DFT results

Q: What does DFT-r2SCAN give for the calcium yttrium scandium sulfide Ca4YScS6 [C2/m, monoclinic]?
A: The mean bond length between the S site and its 6 nearest neighbours is 2.783 Å.

Task: estimate the r2SCAN+D3(BJ) result for TaNb2S6H3 [Cm, monoclinic].
Answer: mean bond length between the S site and its 6 nearest neighbours 2.517 Å

Q: What does DFT-PBEsol give for In2SnGeS4 [P2/m, monoclinic]?
A: The mean bond length between the S site and its 6 nearest neighbours is 2.785 Å.

Task: estimate the DFT-r2SCAN result for the barium strontium calcium sulfide Ba2SrCaS4 [P2/m, monoclinic].
Answer: mean bond length between the S site and its 6 nearest neighbours 3.079 Å